compound, system, method, remark, result
Cl2 on freestanding 1L-MoS2, 0.72 intact molecules per nm², rev-vdW-DF2//r2SCAN+rVV10, not checked against measurements, E_ads (negative for stable adsorption) -0.27 eV
"MoO2Cl2 on the aminated (001) surface of monoclinic HfO2, carrying 3.8 bridging NH2 and 3.8 bridging OH groups per nm²", 0.95 intact molecules per nm², RPA+rSE@PBEsol//r2SCAN+rVV10, "not checked against measurements; the surface is metastable, as it has a lower form", E_ads (negative for stable adsorption) -2.05 eV
Rh(EtCp)(chd) adsorbed on Rh(111) precovered with 10.2 H per nm², "1.57 nm² cell, chd: 1,3-cyclohexadiene", RPBE//rev-vdW-DF2, the same calculation in rev-vdW-DF2 missed its lab check on clean surfaces, "adsorption energy (negative values indicate binding) 0.48 eV; E_ads − E_ads(clean surface), positive if weaker -0.07 eV"
NO adsorbed on amorphous SiO2 with 4.1 OH per nm², "coverage 0.69 per nm², intact", HSE06-D3//r2SCAN+rVV10, "the same calculation in r2SCAN+rVV10 missed its lab check; one small patch, and a learned potential made the glass; the surface is metastable, as it has a lower form", E_ads (negative for stable adsorption) -0.27 eV
"BH3 adsorbed on Si(100)-(2×1) with one OH and one H per dimer, all OH on the same side of the row", 0.85 intact molecules per nm², r2SCAN+rVV10, "not checked against measurements; counts from the monomer, though the vapour can be largely dimers", E_ads (negative for stable adsorption) -1.17 eV
HfCl4 adsorbed on the bare (110) facet of W, 0.88 intact molecules per nm², r2SCAN+rVV10, this method missed its lab check, E_ads (negative for stable adsorption) -3.09 eV
"amorphous Al2O3 bearing 7.2 OH per nm², with adsorbed WCl5", 0.90 intact molecules per nm², HSE06-D3//r2SCAN+rVV10, "not checked against measurements; one small patch, and a learned potential made the glass; the surface is metastable, as it has a lower form", E_ads (negative for stable adsorption) -2.26 eV
adsorbed Al(CH2CHCH2)I2 on Al/Ni-terminated NiAl(110), -, optB88-vdW//rev-vdW-DF2, "the same calculation in rev-vdW-DF2 missed its lab check; a bond is so stretched that an adsorbate may be little more than its pieces; some starts fell apart, so it may be short-lived", "adsorption energy (negative values indicate binding) -2.27 eV; energy of formation from Al(s), CH4(g), HI(g) and H2(g) -1.07 eV"
SiMe3(NEt2) adsorbed on β-Si3N4(0001) with 6.0 F and 6.0 NH per nm², 0.67 intact molecules per nm², HSE06-D3//r2SCAN+rVV10, not checked against measurements, E_ads (negative for stable adsorption) -0.63 eV
Al(CH3)2Br on Al-terminated γ-TiAl(110), -, optB88-vdW//rev-vdW-DF2, the same calculation in rev-vdW-DF2 missed its lab check, "adsorption energy (negative values indicate binding) -1.32 eV; energy of formation from Al(s), HBr(g), CH4(g) and H2(g) -1.38 eV"
TiCl4 on bare C-type (bixbyite) In2O3(111), 0.56 intact molecules per nm², RPA@PBEsol//r2SCAN+rVV10, "not checked against measurements; partly dissociated, with a bond stretched by over 18%; at best metastable, as a reacted form is lower in r2SCAN+rVV10; a bond of the surface opens", E_ads (negative for stable adsorption) -2.24 eV
SiMe3Cl adsorbed on bare TiN(100), "coverage 0.86 per nm², intact", rev-vdW-DF2, "the same calculation in r2SCAN+rVV10 missed its lab check; at best metastable, as a reacted form is lower in r2SCAN+rVV10", E_ads (negative for stable adsorption) -0.58 eV